formula, symmetry, case, functional, remark, result
bare (100)-oriented germanium surface with asymmetric dimers in a primitive (2×2) pattern, -, "intact adsorbed AlCl3, coverage 0.78 per nm²", r2SCAN on r2SCAN+rVV10 geometries, -, adsorbate-induced vacuum level shift relative to the adsorbate-free surface 0.71 eV
4H-SiC, P63mc, "Ge on Si's site next to Mg on Si's site, on the hexagonal site of Si and the quasi-cubic site of Si, net spin 3 μB at charge +1 and 2 μB at charge 0", r2SCAN + one-dimensional multiphonon theory with HSE06 coupling, "the pair isn't bound at some charges; such values missed their lab check badly, and real capture can be far faster", hole capture cross section by direct multiphonon emission at 300 K for the defect in charge state 0 8.8e-16 cm²
elementary step *CH3OH → *CH2OH + *H on Ir(211) in the presence of 1.6 adsorbed MeCp per nm², -, 1.82 nm² cell, r2SCAN+rVV10//rev-vdW-DF2, not checked against measurements, ΔE of reaction with adsorbates at infinite separation -0.83 eV
melt-quenched amorphous InGaZnO4 (quench rate 270 K/ps), -, "O atom (bonded to 2 In and 1 Zn; 2.98 Å from the defect) at an O vacancy with one H 3.5 Å away (charge -1; as H on metal; the missing O was bonded to 1 In and 3 Zn; the metals nearest to the vacant site are In at 1.6 Å, In at 1.8 Å, Zn at 2.0 Å, Zn at 3.6 Å and In at 3.9 Å)", HSE06 on r2SCAN geometries, "such values missed their lab check; a learned potential made the glass; metals trap two of the electrons, and in HSE06 such forms are almost never as stable as charge +1; includes a lasting rearrangement of the glass", nuclear quadrupole coupling constant C_Q of ¹⁷O 4.24 MHz
monoclinic HfO2, P21/c, "As on O's site, threefold O site, charge +5, As relaxed off the site, like an interstitial beside a vacancy", r2SCAN, -, As–O distance (4th nearest O among the neighbors of As and of its original site) 2.17 Å; longitudinal spring constant between arsenic and its 4th nearest oxygen atom among the neighbors of its relaxed and initial positions -0.4 eV/Å²; shortest As–Hf distance among the neighbors of As and of its initial site 2.69 Å; longitudinal spring constant between arsenic and its nearest hafnium atom among the neighbors of its relaxed and initial positions 8.9 eV/Å²; interatomic distance from As to its 2nd nearest Hf among the neighbours of As and of its original site 3.10 Å; As–Hf stretching force constant for the 2nd nearest Hf atom among the neighbors of As and of its initial site 4.2 eV/Å²
SiF3N(CH3)2* dissociation into N(CH3)2* and SiF3* on the Co/Si-terminated CoSi2(110) surface, -, -, harmonic transition-state theory on rev-vdW-DF2, "this method missed its lab check on barriers; a lower path, on which other bonds change too, may exist", "lg(k_fwd/s⁻¹) at 200 °C 5.2; lg(k_fwd/s⁻¹) at 300 °C 6.4; lg(k_fwd/s⁻¹) at 400 °C 7.2; log10(k_rev/s⁻¹) at 300 °C, per site at unit coverages -1.1; log10 of the probability of reaction per surface impingement from the gas at 300 °C -6.9"
amorphous oxide of In and Zn in the atomic ratio 5:1, -, "O atom (bonded to 4 In; 3.70 Å from the defect) at an O vacancy (charge +2; the missing O was bonded to 3 In; nearest metals In at 2.2 Å, In at 2.4 Å, In at 2.7 Å, Zn at 2.9 Å and In at 3.4 Å)", LAK on r2SCAN geometries, such values missed their lab check; a learned potential made the glass, nuclear quadrupole coupling constant C_Q of ¹⁷O 1.25 MHz
amorphous oxide of In and Ga in the atomic ratio 3:1, -, "Ga atom (bonded to 4 O; to 6 O without the defect; 2.98 Å from the defect) at interstitial H (charge -1; as H on metal; nearest metals In at 1.7 Å, In at 2.1 Å, In at 2.9 Å, Ga at 3.0 Å and In at 3.6 Å)", HSE06 on r2SCAN geometries, such values missed their lab check; a learned potential made the glass; usually not the lowest form at this charge; includes a lasting rearrangement of the glass, C_Q(⁷¹Ga) -26.1 MHz
bixbyite indium oxide, -, "pair made of a substitutional titanium impurity at the indium site and a substitutional zinc impurity at the indium site, charge +1, spin 1/2, on the In site with 6 O at a mean 2.19 Å and the In site with 6 O at a mean 2.19 Å, about C1 symmetry", DD-PBE0 on HSE06 geometries, "a lower, rearranged state exists", total indium spin population -0.02 electrons; total oxygen spin population 1.02 electrons; total titanium spin population 0.00 electrons; total zinc spin population 0.00 electrons
silver, Fm-3m, "free-standing (111) slab, 1.19 nm thick,, 5 atomic layers, with 6.9 H atoms/nm² adsorbed in an ordered layer on the top face", RPBE on rescaled r2SCAN geometries, not checked against measurements, "adsorption energy per H atom relative to ½ H2 (negative = bound, no ZPE) 0.33 eV"
amorphous oxide of In and Ga in the atomic ratio 1:2, -, "Ga atom (neighbours O at 1.85, 1.85 and 1.89 Å; H at 1.55 Å; nearest metal Ga at 3.00 Å; 1.55 Å from the defect) at interstitial H (charge -1; as H on metal; nearest metals Ga at 1.5 Å, In at 2.7 Å, Ga at 2.8 Å, Ga at 3.5 Å and Ga at 3.6 Å)", LAK on r2SCAN geometries, "such values missed their lab check; a learned potential made the glass; usually not the lowest form at this charge; includes a lasting rearrangement of the glass; the sign means little, as η is near 1", C_Q(⁷¹Ga) -23.8 MHz; η (EFG) 0.98
amorphous oxide of In and Zn in the atomic ratio 2:1, -, "O atom (bonded to 2 In and 2 Zn; 3.86 Å from the defect) at interstitial H (charge -1; as a hydroxyl; nearest metals In at 2.5 Å, Zn at 2.5 Å, In at 2.6 Å, In at 2.7 Å and In at 3.0 Å)", r2SCAN, "not checked against measurements; a learned potential made the glass; it may ionize in a larger cell; metals trap two of the electrons, and in HSE06 such forms are almost never as stable as charge +1; without the cell's charged background, about 0.2 eV higher per unit of positive charge; with the core hole its sign may differ", "initial-state O 1s core-level binding energy shift relative to the O average in the defect-free film -0.18 eV; ΔEB(O 1s, initial state) with respect to the same site in the defect-free cell 0.10 eV"
trigonal yttrium oxyfluoride, -, substitutional cobalt impurity at the yttrium site, HSE06, less sure for a partly filled d or f shell; a charge may not be stable; the carriers may be the host's own; the host's gap may be too narrow; this method missed its lab check, trap level Et − Ev (2-/3-) 6.41 eV; trap depth Ec − Et (2-/3-) 0.23 eV
amorphous In-Ga-Zn-O (In:Ga:Zn = 5:1:3), -, "O atom (bonded to 2 In and 1 Ga; 3.52 Å from the defect) at two interstitial H from a split H2 (charge 0; as one H on metal and a hydroxyl; the metals nearest to either H are Zn at 1.7 Å, Zn at 2.0 Å, In at 2.5 Å, In at 2.6 Å and In at 2.6 Å)", r2SCAN, not checked against measurements; a learned potential made the glass; with the core hole its sign may differ, "initial-state O 1s core-level binding energy shift relative to the O average in the defect-free film -0.13 eV; ΔEB(O 1s, initial state) with respect to the same site in the defect-free cell -0.05 eV"
"silicon dangling bond with two N neighbors and one O neighbor, near the interface between Si(001) and Si4O5N2", -, "4.1 Å into the amorphous Si4O5N2 from interface 1, total charge 0, reaction: Si• + H2S → Si-SH + H", r2SCAN, "one path at one site in one model; the end was held apart, and is no minimum; a doubtful saddle; no saddle lies above both ends; only H's modes are counted; not checked against measurements", "ΔE_ZPE‡ (forward, H) -0.190 eV; zero-point energy correction to the forward activation energy, with deuterium -0.134 eV; change in reverse barrier height due to zero-point energy, H case 0.000 eV; zero-point energy correction to the reverse barrier for deuterium 0.000 eV; ΔZPE of reaction for H -0.190 eV; ZPE correction to ΔE_rxn with D in place of H -0.134 eV"
amorphous In-Ga-Zn-O (In:Ga:Zn = 10:1:1), -, "In atom (bonded to 5 O; 4.00 Å from the defect) at interstitial H (charge -1; as a hydroxyl; nearest metals In at 2.6 Å, In at 2.6 Å, In at 2.7 Å, In at 2.8 Å and In at 3.1 Å)", r2SCAN, "such values missed their lab check, which had only other elements; a learned potential made the glass; it may ionize in a larger cell; metals trap two of the electrons, and in HSE06 such forms are almost never as stable as charge +1", ¹¹⁵In NMR quadrupolar coupling parameter C_Q 263 MHz; η (EFG) 0.38
monoclinic zirconia, P2_1/c, "substitutional molybdenum impurity at the zirconium site, charge 0, spin 1, about C1 symmetry, nucleus: Zr with 7 O at 2.05 to 2.28 Å, 3.43 Å from the atom with the most spin", DD-PBE0 on HSE06 geometries, hardly checked against measurements for such a metal; the isotropic part is numerically unsure by about 3 MHz; the isotropic part lacks core polarization, isotropic hyperfine parameter a for zirconium-91 -4.74 MHz
reaction Cu(acac)2(g) + O3(g) → Cu(s) + Hacac(g) + CH3C(O)CHO(g) + CH2CO(g) + O2(g), -, "Hacac: acetylacetone (enol), acac: acetylacetonate", RPBE//rev-vdW-DF2, "this method missed its lab check, putting depositions too far uphill", "reaction energy (electronic) -1.84 eV; ΔG_rxn (200 °C, each gas at 1 bar) -3.70 eV; ΔG_rxn (300 °C, each gas at 1 bar) -4.05 eV; ΔG_rxn (400 °C, each gas at 1 bar) -4.39 eV"
cadmium telluride, F-43m, "in compression along [110], other stresses relaxed", r2SCAN, past the first instability in r2SCAN, volumetric strain (expansion positive) under 12% compressive strain -5.4 %; volumetric strain (expansion positive) under 14% compressive strain -6.6 %; volumetric strain (expansion positive) under 16% compressive strain -7.8 %; volumetric strain (expansion positive) under 18% compressive strain -9.0 %; volumetric strain (expansion positive) under 20% compressive strain -10.2 %; volumetric strain (expansion positive) under 22% compressive strain -11.0 %
reactant complex for gas-phase oxidative addition of SiH2Cl2 to Mo(C6H6)(CO)2 to give Mo(SiH2Cl)(C6H6)Cl(CO)2, -, singlet, r2SCAN-D4//ωB97X-D3(BJ), not checked against measurements, H − H(separated reactants) at 298 K -166.5 kJ/mol
silicon impurity at the CSL Σ5 (210)[001] symmetric tilt boundary in fcc aluminum, -, "most stable site, one solute atom per 0.89 nm²", r2SCAN, -, r_min(Si–Al) measured from the solute 2.49 Å; Bader charge on the Si solute atom -2.19 e; V_Voronoi of the Si solute 16.2 Å^3
"fluorinated anatase TiO2(101), with 5.2 terminal F and 5.2 bridging F per nm², after adsorbing 3.4 HF per nm²", -, 1.16 nm² cell, r2SCAN+rVV10, "a rebuilt layer, which a real surface needn't reach; from a provisional projection", "mean ICOHP of the intact back bonds to F, O before the modification (lifted surface Ti bonded to 3 F of the added atoms) -3.52 eV; mean ICOHP of the intact back bonds to F, O after the modification (lifted surface Ti bonded to 3 F of the added atoms) -2.32 eV"
"WN/o-Hf0.5Zr0.5O2/WN stack in short circuit ((001)-oriented Pca2_1 film, N-terminated (0001) electrodes)", -, "8 cation planes thick, ordered alloy, NiAs-type WN strained to fit the film, abrupt single-domain model, polarization counted from cubic fluorite", RPBE on r2SCAN+rVV10 geometries, the same calculation in HSE06 missed its lab check; the electrode is strained by up to 7.2%; the relaxation didn't fully converge; an electrode reconstructed, Φn (P pointing away from the interface) 1.01 eV; n-type Schottky barrier with polarisation pointing towards the interface 2.85 eV; EF − EV at the interface that the polarisation points towards 1.34 eV
the reactant complex of the gas-phase protolysis IrCl3 + H2O2 → Ir(OOH)Cl2 + HCl, -, triplet, ωB97X-D3(BJ), -, separation of the hydrogen and chlorine atoms between which the reaction forms a bond 2.20 Å; hydrogen-chlorine bond order from Mayer analysis for the bond that the reaction forms 0.12